Calculated properties

MACE-MPA-0 (machine-learned potential) predicts that Pt6Ti2B (Fm-3m) has a bulk modulus B of 209 GPa.
Stillinger-Weber (force field) gives Hg3Zn4Se3Te4 (R3m) a bulk modulus B of 54 GPa.
GGA-PBEsol gives RbLiPtF6 (P-31c) a bulk modulus B of 26 GPa.
rVV10 predicts that C4H6Te4 (P2_1/c) (remark: doubtful: the cells may differ in a second way, such as a distortion that only some of them made, so their differences needn't come from the stated change) has a bulk modulus B of 20 GPa.
PET-OMat-S (machine-learned potential) predicts that InHfSe2 (R-3m) has a bulk modulus B of 36 GPa.
HSE06 gives Rh2AgCu3 (P4/mmm) (remark: doubtful) a bulk modulus B of 142 GPa.
SevenNet-0+D3(BJ) (machine-learned potential) gives GaInLa2C2O2 (P3m1) a bulk modulus B of 119 GPa.
MACE-MPA-0+D3(BJ) (machine-learned potential) predicts that HgK2SiSe4 (I-42m) (on the lattice of K2HgGeSe4) has a bulk modulus B of 25 GPa.
r²SCAN gives TaAg3S3Te (R3m) a bulk modulus B of 23 GPa.
PET-OMat-S (machine-learned potential) predicts that FeRe (Pmma) has a bulk modulus B of 272 GPa.
GGA-PBEsol gives ZnV4C2As (P-6m2) a bulk modulus B of 189 GPa.
r²SCAN predicts that CaAg2Cl4 (C2/m) (on the lattice of Ag2CaBr4) has a bulk modulus B of 9 GPa.